DFT results

With DFT-r2SCAN, we obtain for a dilute calcium-on-chromium substitution in oP10-CrB4 a ΔH_sol at saturation of 9.98 eV and a solute-induced volume change of 13.9 Å³ per solute atom.
Calculations on the Cu_Sn–Sn_Cu double antisite in DyCuSn (space group P63mc) (charge: 0) with DFT-r2SCAN yield a swap energy ΔE_swap for two nearby atoms of 2.18 eV.
Calculations on a (10-11)-oriented surface of Y8P3Te4S (space group R-3m) (terminated by 2 Y, with P2Te2 beneath) with r²SCAN+rVV10 yield an electron work function of 2.89 eV.
Calculations on a (101)-oriented surface of BaSrMnSe3 (space group Pnma) (Sr-terminated, with 2 Se and BaSe beneath, from the bulk band edges) with r²SCAN+rVV10 yield an ionisation energy of 3.49 eV.
Calculations on sulfur on the zinc site in CdZnS2 (space group Pmc21) with r²SCAN with HSE06 band edges (remark: further charges may be stable) yield a trap level E_t − E_v (2+/1+) of 0.35 eV, a trap depth E_c − E_t (2+/1+) of 2.26 eV, a trap level E_t − E_v (1+/0) of 0.60 eV, a trap depth E_c − E_t (1+/0) of 2.01 eV, a trap level E_t − E_v (0/2-) of 1.69 eV and a trap depth E_c − E_t (0/2-) of 0.92 eV.
Calculations on a phosphorus self-interstitial in Sr3Ga2P4 (space group C2/c) with r²SCAN with HSE06 band edges yield a trap level E_t − E_v (1+/0) of 0.49 eV, a trap depth E_c − E_t (1+/0) of 1.28 eV, a trap level E_t − E_v (0/1-) of 0.75 eV and a trap depth E_c − E_t (0/1-) of 1.03 eV.
Calculations on a boron-on-silicon substitution adjacent to a fluorine-on-oxygen substitution in α-quartz SiO2 with DFT-HSE06 (remark: B_Si–F_O(-2) has rearranged away from the named sites) yield a metastable trap level E_t − E_v (1-/2-) of 6.12 eV and a metastable trap depth E_c − E_t (1-/2-) of 1.66 eV.
With r²SCAN+rVV10, we obtain for a disordered solid solution of MoxPt1−xS2 (x = 0.75) (space group R3m) (remark: The cell didn't keep the structure that is given, since its atoms lie 0.32 Å (rms) from their sites, so its values are those of a distorted form) an enthalpy of formation of -0.67 eV/atom.